Computed values

r2SCAN predicts that an In atom (bonded to 5 O; 3.93 Å from the defect) at an O vacancy (charge +2; the missing O was bonded to 1 In, 1 Ga and 1 Zn; nearest metals Ga at 1.7 Å, Zn at 2.4 Å, In at 2.9 Å, Zn at 3.1 Å and In at 3.6 Å) in a-InGaZnO4 model prepared by cooling at 270 K/ps (remark: not checked against measurements; a learned potential made the glass; the structure isn't a minimum in HSE06; without the cell's charged background, about 0.2 eV higher per unit of positive charge; with the core hole its sign may differ) has an In 1s BE shift (initial state only) vs. mean In BE of the defect-free film of 0.07 eV and a change in the atom's initial-state In 1s binding energy on introducing the defect of 0.48 eV. rev-vdW-DF2 on r2SCAN+rVV10 geometries predicts that the reaction Ta-O + NH3 → Ta-NH2 + H-O of one molecule with one Ta-O bond in amorphous Ta2O5 (at one 1.92 Å bond picked for a low product, with the attacked Ta bonded to 5 O, and the leaving O to 2 Ta at an angle of 153° to the bond) (remark: barely checked against measurements; a learned potential made the glass; probably about 0.2 eV too low, to judge by coupled cluster on molecules; the search is unsure in glasses with a metal; the attacked bond doesn't fully break) has an E(TS) − E(free molecule) − E(empty glass) of 1.11 eV and an activation energy Ea from the lowest-energy pre-reaction state at the bond of 1.69 eV. optB88-vdW//rev-vdW-DF2 gives Ti(N(CH3)2)2Cl adsorbed on N/Ti-terminated TiN(100) (remark: the same calculation in rev-vdW-DF2 missed its lab check) a reaction energy of formation from solid titanium and the gases CH4, NH3, HCl and H2 of -1.13 eV. PBEsol gives Sc-doped wurtzite AlN with Sc on 16.7% of cation sites, filling adjacent (0001) planes one after another (free of stress, Al40Sc8N48 per cell, easiest unconstrained route found for 180° polarization switching in 48 formula units) (remark: not checked against measurements) a ferroelectric switching energy barrier of 75.4 meV per formula unit. r2SCAN molecular dynamics gives one impact of a neutral 25 eV Cl atom on bare monoclinic HfO2(-111) (incident along the normal, aimed at a point 0.1 Å from the highest Hf atom, on a line that passes 1.69 Å from O at the top and 0.10 Å from Hf 0.9 Å below the top, slab at 0 K, depths below the host's highest atom, negative above it) (remark: one trajectory, not a mean) a depth of the projectile at t = 33.9 fs of -0.76 Å, a depth of the projectile at t = 42.1 fs of -1.39 Å, a depth of the projectile at t = 50.1 fs of -2.02 Å and a depth of the projectile at t = 58.3 fs of -2.64 Å. HSE06 gives LuAuIn [P-62m] (after r2SCAN structural relaxation) an average Fermi velocity of 7.84 ×10⁵ m/s. rev-vdW-DF2 predicts that the step in which adsorbed CH3C(CH3)N and adsorbed O react to give adsorbed CH3C(CH2)N and adsorbed OH on Mo(111) has a transition-state C–H bond length for the bond being broken of 1.45 Å, a H···O distance in the TS geometry (bond making) of 1.28 Å, a magnitude of the TS imaginary frequency with the slab atoms held fixed of 1464 cm-1, a q_ads(TS), net Bader charge of -1.81 e and a ΔZPE‡ (forward) of -0.13 eV. r2SCAN + Landauer transport predicts that a layer of fluorine (2.8 atoms/nm²) sandwiched between two (110) surfaces of C11b-type MoSi2 (lower layer first, close-packed rows parallel) (remark: this method missed its lab check on sharp joins of pure metals; an idealized interface; sensitive to the cell, as the crystal has few channels) has an area-specific resistance of 65.5 fΩ m², an average electron reflection coefficient of 88.0 % and a Landauer conductance per unit area of 0.01344 ×10¹⁵ S/m². transition-state theory on rev-vdW-DF2//r2SCAN+rVV10 gives the reaction HfCp(NMe2)3 → C11H22HfN3* + H* (by C-H scission; HfCp(NMe2)3 = (cyclopentadienyl)tris(dimethylamido)hafnium) at a full inhibitor layer of butanoic acid (bound by nPrCOOH → C4H7O2* + ½ H2; 6.3 per nm²), less one molecule per cell, on clean Ru(0001) (lateral cell area 1.57 nm², under 10 Pa of gas) (remark: not checked against measurements; from a constrained structure, not a true saddle; the final products' energy is unknown; with estimated vibrations) a log10 of the net rate per site in s⁻¹ at 150 °C, for this reaction in the absence of competing ones of -64.5, a log10 of the net rate per site in s⁻¹ at 250 °C, for this reaction in the absence of competing ones of -53.5 and a log10 of the net rate per site in s⁻¹ at 350 °C, for this reaction in the absence of competing ones of -46.0. r2SCAN gives Rh [Fm-3m] (under [111] uniaxial tensile stress) (remark: run without spin, though a magnetic state lies lower at the highest stress; past the first instability in r2SCAN) an interatomic distance for the most elongated Rh–Rh neighbor pair under 25% tensile strain of 3.126 Å. r2SCAN gives an O atom (neighbours Ga at 1.86 Å (which has 4 O), Ga at 1.89 Å (4 O), Ga at 2.20 Å (4 O); 1.62 Å from the defect) at an O vacancy (charge +1; the missing O was bonded to 3 Ga; nearest metals Ga at 1.6 Å, Ga at 1.9 Å, Ga at 2.1 Å, Zn at 3.2 Å and Ga at 3.2 Å) in amorphous Ga-Zn oxide (Ga:Zn = 2:1) (remark: a learned potential made the glass; this form is never the stable one in HSE06) a s-orbital spin population in the atom's PAW sphere of 0.013 electrons and a spin-up minus spin-down p occupancy of the atom's PAW sphere of 0.079 electrons. HSE06 gives a phosphorus substitutional on antimony in AlSb a sole stable charge state of 0.00 e.